ordered PbSe0.5Te0.5 (space group P4/mmm), P2/m ordered phase, 67% dissimilar pairs; GFN1-xTB (tight binding); energy difference ΔE with respect to the R-3m ordered configuration: 53.01 meV per atom